Ba2GeO4 (space group P21/c), (010) surface, ending in half a plane of Ba2O2 over Ba, 2 O, GeO, GeO, 2 O, Ba and Ba2O2 by r²SCAN → Δz of surface Ba (positive away from the slab center) -0.14 Å, Δz of surface O (positive away from the slab center) -0.13 Å